Relaxed structures from a DFT study of the etch step *ReO2 + *O → ReO3(g) (the Re is an adatom, and takes O from the terrace) on Re(0001) with 3.8 O per nm² on its terrace

They can include metastable forms and reference structures, such as a clean host or a free molecule. Learned potentials proposed many of the starting structures, and made any amorphous part.

A slab (O6Re65), relaxed in r2SCAN+rVV10 with the first 32 atoms held:
71
Lattice="11.006 0 0 -5.503 9.5315 0 0 0 22.5" pbc="T T F"
Re 0 1.589 6
Re 2.752 1.589 6
Re 5.503 1.589 6
Re 8.255 1.589 6
Re -1.376 3.971 6
Re 1.376 3.971 6
Re 4.127 3.971 6
Re 6.879 3.971 6
Re -2.752 6.354 6
Re 0 6.354 6
Re 2.752 6.354 6
Re 5.503 6.354 6
Re -4.127 8.737 6
Re -1.376 8.737 6
Re 1.376 8.737 6
Re 4.127 8.737 6
Re 1.376 0.794 8.226
Re 4.127 0.794 8.226
Re 6.879 0.794 8.226
Re 9.63 0.794 8.226
Re 0 3.177 8.226
Re 2.752 3.177 8.226
Re 5.503 3.177 8.226
Re 8.255 3.177 8.226
Re -1.376 5.56 8.226
Re 1.376 5.56 8.226
Re 4.127 5.56 8.226
Re 6.879 5.56 8.226
Re -2.752 7.943 8.226
Re 0 7.943 8.226
Re 2.752 7.943 8.226
Re 5.503 7.943 8.226
Re -0.001 1.59 10.529
Re 2.749 1.579 10.536
Re 5.507 1.592 10.455
Re 8.255 1.598 10.509
Re -1.389 3.96 10.509
Re 1.386 3.956 10.491
Re 4.122 3.961 10.476
Re 6.887 3.968 10.515
Re -2.749 6.352 10.54
Re -0.004 6.353 10.47
Re 5.494 6.353 10.479
Re -4.137 8.729 10.469
Re -1.376 8.736 10.536
Re 1.378 8.738 10.473
Re 4.122 8.734 10.484
Re 2.75 6.373 10.596
Re 5.483 7.912 12.53
Re 6.885 0.828 12.557
Re 9.598 0.77 12.631
Re -0.019 3.241 12.627
Re 2.779 3.239 12.62
Re 5.535 3.168 12.562
Re 8.211 3.151 12.595
Re -1.335 5.51 12.631
Re 0.07 7.918 12.593
Re 1.356 0.733 12.663
Re 4.195 0.832 12.655
Re 1.332 5.527 12.657
Re 4.176 5.509 12.68
Re 6.848 5.543 12.65
Re -2.813 7.956 12.673
Re 2.745 8.008 12.775
O -0.054 1.635 13.82
O 2.754 1.635 13.819
O -2.726 6.286 13.839
O -1.309 8.698 13.81
Re 2.752 5.929 14.698
O 2.74 7.747 14.803
O 2.736 4.693 15.876

A slab (O6Re65), relaxed in r2SCAN+rVV10 with the first 32 atoms held:
71
Lattice="11.006 0 0 -5.503 9.5315 0 0 0 22.5" pbc="T T F"
Re 0 1.589 6
Re 2.752 1.589 6
Re 5.503 1.589 6
Re 8.255 1.589 6
Re -1.376 3.971 6
Re 1.376 3.971 6
Re 4.127 3.971 6
Re 6.879 3.971 6
Re -2.752 6.354 6
Re 0 6.354 6
Re 2.752 6.354 6
Re 5.503 6.354 6
Re -4.127 8.737 6
Re -1.376 8.737 6
Re 1.376 8.737 6
Re 4.127 8.737 6
Re 1.376 0.794 8.226
Re 4.127 0.794 8.226
Re 6.879 0.794 8.226
Re 9.63 0.794 8.226
Re 0 3.177 8.226
Re 2.752 3.177 8.226
Re 5.503 3.177 8.226
Re 8.255 3.177 8.226
Re -1.376 5.56 8.226
Re 1.376 5.56 8.226
Re 4.127 5.56 8.226
Re 6.879 5.56 8.226
Re -2.752 7.943 8.226
Re 0 7.943 8.226
Re 2.752 7.943 8.226
Re 5.503 7.943 8.226
Re -0.012 1.593 10.461
Re 2.751 1.576 10.55
Re 5.503 1.589 10.45
Re 8.256 1.588 10.506
Re 1.373 3.969 10.486
Re 4.119 3.962 10.481
Re 6.881 3.969 10.518
Re -2.751 6.344 10.475
Re -0.001 6.343 10.455
Re 5.509 6.346 10.472
Re -4.129 8.738 10.546
Re -1.382 8.743 10.546
Re 1.377 8.735 10.476
Re 4.125 8.743 10.489
Re -1.377 3.967 10.56
Re 2.758 6.381 10.612
Re 6.894 0.813 12.557
Re 9.61 0.773 12.561
Re 0.009 3.155 12.63
Re 2.744 3.241 12.616
Re 5.526 3.181 12.568
Re -1.378 5.574 12.632
Re 6.863 5.551 12.569
Re 0.044 7.901 12.576
Re 5.456 7.901 12.594
Re 1.289 0.851 12.669
Re 4.22 0.856 12.672
Re 8.2 3.137 12.672
Re 1.338 5.546 12.654
Re 4.196 5.505 12.688
Re -2.751 7.846 12.666
Re 2.739 8.029 12.821
O 2.748 1.646 13.825
O -1.389 3.965 13.832
O -4.194 8.707 13.819
O -1.308 8.704 13.81
Re 2.752 5.899 14.692
O 2.721 7.72 14.823
O 2.748 4.668 15.876

A slab (O6Re65), relaxed in r2SCAN+rVV10 with the first 32 atoms held:
71
Lattice="11.006 0 0 -5.503 9.5315 0 0 0 22.5" pbc="T T F"
Re 0 1.589 6
Re 2.752 1.589 6
Re 5.503 1.589 6
Re 8.255 1.589 6
Re -1.376 3.971 6
Re 1.376 3.971 6
Re 4.127 3.971 6
Re 6.879 3.971 6
Re -2.752 6.354 6
Re 0 6.354 6
Re 2.752 6.354 6
Re 5.503 6.354 6
Re -4.127 8.737 6
Re -1.376 8.737 6
Re 1.376 8.737 6
Re 4.127 8.737 6
Re 1.376 0.794 8.226
Re 4.127 0.794 8.226
Re 6.879 0.794 8.226
Re 9.63 0.794 8.226
Re 0 3.177 8.226
Re 2.752 3.177 8.226
Re 5.503 3.177 8.226
Re 8.255 3.177 8.226
Re -1.376 5.56 8.226
Re 1.376 5.56 8.226
Re 4.127 5.56 8.226
Re 6.879 5.56 8.226
Re -2.752 7.943 8.226
Re 0 7.943 8.226
Re 2.752 7.943 8.226
Re 5.503 7.943 8.226
Re 0 1.595 10.472
Re 2.75 1.576 10.539
Re 5.521 1.599 10.474
Re 8.254 1.588 10.548
Re -1.367 3.973 10.499
Re 1.382 3.954 10.497
Re 4.128 3.968 10.484
Re 5.496 6.344 10.469
Re -2.745 6.356 10.481
Re -0.005 6.354 10.479
Re -4.12 8.745 10.502
Re -1.382 8.742 10.539
Re 1.385 8.74 10.475
Re 4.111 8.732 10.48
Re 6.88 3.969 10.55
Re 2.746 6.361 10.608
Re 5.5 7.925 12.522
Re 1.3 0.803 12.633
Re 6.861 0.766 12.616
Re 9.679 0.77 12.615
Re 0.004 3.206 12.567
Re 2.763 3.236 12.629
Re 5.475 3.174 12.62
Re -1.359 5.546 12.568
Re 6.877 5.599 12.628
Re -2.795 7.877 12.631
Re 0.042 7.914 12.599
Re 4.192 0.839 12.664
Re 8.321 3.212 12.685
Re 1.302 5.525 12.702
Re 4.164 5.55 12.675
Re 2.752 7.972 12.707
O 8.26 1.539 13.822
O 2.71 1.611 13.813
O 6.845 3.986 13.836
O -1.365 8.687 13.8
Re 2.747 5.98 14.699
O 2.757 7.788 14.782
O 2.761 4.794 15.928

A slab (O3Re64), relaxed in r2SCAN+rVV10 with the first 32 atoms held:
67
Lattice="11.006 0 0 -5.503 9.5315 0 0 0 22.5" pbc="T T F"
Re 0 1.589 6
Re 2.752 1.589 6
Re 5.503 1.589 6
Re 8.255 1.589 6
Re -1.376 3.971 6
Re 1.376 3.971 6
Re 4.127 3.971 6
Re 6.879 3.971 6
Re -2.752 6.354 6
Re 0 6.354 6
Re 2.752 6.354 6
Re 5.503 6.354 6
Re -4.127 8.737 6
Re -1.376 8.737 6
Re 1.376 8.737 6
Re 4.127 8.737 6
Re 1.376 0.794 8.226
Re 4.127 0.794 8.226
Re 6.879 0.794 8.226
Re 9.63 0.794 8.226
Re 0 3.177 8.226
Re 2.752 3.177 8.226
Re 5.503 3.177 8.226
Re 8.255 3.177 8.226
Re -1.376 5.56 8.226
Re 1.376 5.56 8.226
Re 4.127 5.56 8.226
Re 6.879 5.56 8.226
Re -2.752 7.943 8.226
Re 0 7.943 8.226
Re 2.752 7.943 8.226
Re 5.503 7.943 8.226
Re -0.001 1.591 10.509
Re 2.746 1.584 10.5
Re 5.508 1.59 10.51
Re -1.369 3.98 10.495
Re 1.373 3.972 10.512
Re 4.127 3.98 10.503
Re 5.495 6.347 10.503
Re -2.748 6.355 10.5
Re -0.004 6.353 10.51
Re 2.753 6.353 10.517
Re -4.122 8.743 10.5
Re -1.376 8.737 10.546
Re 1.382 8.74 10.496
Re 4.12 8.737 10.502
Re 8.252 1.589 10.558
Re 6.879 3.969 10.552
Re 6.861 0.749 12.632
Re 9.674 0.75 12.649
Re 1.336 0.822 12.587
Re 4.122 0.838 12.634
Re 0.039 3.203 12.594
Re 2.759 3.164 12.589
Re 5.429 3.167 12.64
Re -1.339 5.536 12.575
Re 1.363 5.553 12.614
Re 4.098 5.588 12.604
Re 6.876 5.607 12.631
Re -2.802 7.913 12.64
Re 2.759 7.911 12.592
Re 5.502 7.945 12.57
Re 8.319 3.216 12.691
Re 0.045 7.928 12.654
O 8.249 1.539 13.832
O 6.825 3.987 13.831
O -1.373 8.737 13.819

A slab (O6Re65), relaxed in r2SCAN+rVV10 with the first 32 atoms held:
71
Lattice="11.006 0 0 -5.503 9.5315 0 0 0 22.5" pbc="T T F"
Re 0 1.589 6
Re 2.752 1.589 6
Re 5.503 1.589 6
Re 8.255 1.589 6
Re -1.376 3.971 6
Re 1.376 3.971 6
Re 4.127 3.971 6
Re 6.879 3.971 6
Re -2.752 6.354 6
Re 0 6.354 6
Re 2.752 6.354 6
Re 5.503 6.354 6
Re -4.127 8.737 6
Re -1.376 8.737 6
Re 1.376 8.737 6
Re 4.127 8.737 6
Re 1.376 0.794 8.226
Re 4.127 0.794 8.226
Re 6.879 0.794 8.226
Re 9.63 0.794 8.226
Re 0 3.177 8.226
Re 2.752 3.177 8.226
Re 5.503 3.177 8.226
Re 8.255 3.177 8.226
Re -1.376 5.56 8.226
Re 1.376 5.56 8.226
Re 4.127 5.56 8.226
Re 6.879 5.56 8.226
Re -2.752 7.943 8.226
Re 0 7.943 8.226
Re 2.752 7.943 8.226
Re 5.503 7.943 8.226
Re -0.015 1.58 10.515
Re 2.757 1.596 10.494
Re 5.497 1.596 10.494
Re 8.269 1.58 10.515
Re -1.376 3.965 10.53
Re 1.385 3.973 10.494
Re 6.869 3.973 10.494
Re 2.755 6.346 10.494
Re 5.5 6.346 10.494
Re -2.758 6.351 10.488
Re 0.006 6.351 10.488
Re -4.133 8.741 10.53
Re -1.376 8.744 10.488
Re 1.382 8.74 10.531
Re 4.127 8.754 10.515
Re 4.127 3.972 10.584
Re 4.127 0.82 12.533
Re 1.398 5.547 12.533
Re 6.857 5.547 12.533
Re 1.372 0.821 12.622
Re 6.883 0.821 12.622
Re 9.63 0.794 12.58
Re 0.021 3.161 12.622
Re 8.234 3.161 12.622
Re -1.376 5.612 12.62
Re -2.707 7.917 12.62
Re -0.045 7.917 12.619
Re 2.776 7.933 12.622
Re 5.478 7.933 12.622
Re 2.678 3.134 12.735
Re 5.577 3.134 12.734
Re 4.127 5.645 12.736
O -1.376 3.973 13.809
O -4.126 8.736 13.809
O 1.374 8.737 13.809
Re 4.128 3.971 14.707
O 2.575 3.076 14.88
O 5.681 3.076 14.881
O 4.127 5.764 14.878

A slab (O6Re65), relaxed in r2SCAN+rVV10 with the first 32 atoms held:
71
Lattice="11.006 0 0 -5.503 9.5315 0 0 0 22.5" pbc="T T F"
Re 0 1.589 6
Re 2.752 1.589 6
Re 5.503 1.589 6
Re 8.255 1.589 6
Re -1.376 3.971 6
Re 1.376 3.971 6
Re 4.127 3.971 6
Re 6.879 3.971 6
Re -2.752 6.354 6
Re 0 6.354 6
Re 2.752 6.354 6
Re 5.503 6.354 6
Re -4.127 8.737 6
Re -1.376 8.737 6
Re 1.376 8.737 6
Re 4.127 8.737 6
Re 1.376 0.794 8.226
Re 4.127 0.794 8.226
Re 6.879 0.794 8.226
Re 9.63 0.794 8.226
Re 0 3.177 8.226
Re 2.752 3.177 8.226
Re 5.503 3.177 8.226
Re 8.255 3.177 8.226
Re -1.376 5.56 8.226
Re 1.376 5.56 8.226
Re 4.127 5.56 8.226
Re 6.879 5.56 8.226
Re -2.752 7.943 8.226
Re 0 7.943 8.226
Re 2.752 7.943 8.226
Re 5.503 7.943 8.226
Re -0.011 1.581 10.498
Re 2.756 1.603 10.5
Re 5.505 1.578 10.541
Re 8.266 1.594 10.493
Re -1.384 3.97 10.549
Re 1.37 3.978 10.529
Re 6.884 3.971 10.49
Re -2.754 6.349 10.488
Re 0.015 6.348 10.508
Re 2.745 6.337 10.548
Re 5.515 6.363 10.483
Re -4.131 8.736 10.489
Re -1.369 8.745 10.497
Re 1.375 8.743 10.543
Re 4.125 8.744 10.502
Re 4.103 3.967 10.551
Re 1.375 0.765 12.569
Re 4.055 0.78 12.629
Re 9.665 0.774 12.574
Re 0.036 3.127 12.634
Re 5.526 3.234 12.611
Re 8.233 3.167 12.629
Re -1.392 5.616 12.626
Re 6.847 5.584 12.573
Re -2.752 7.938 12.569
Re -0.046 7.899 12.624
Re 2.808 7.929 12.63
Re 5.512 7.948 12.597
Re 6.946 0.831 12.67
Re 2.709 3.14 12.697
Re 1.363 5.566 12.67
Re 4.164 5.57 12.675
O 5.472 1.619 13.798
O -1.359 3.973 13.801
O 1.38 8.693 13.808
O 2.84 3.127 14.801
O 1.38 5.643 14.784
Re 3.019 4.915 14.85
O 4.042 5.511 16.075
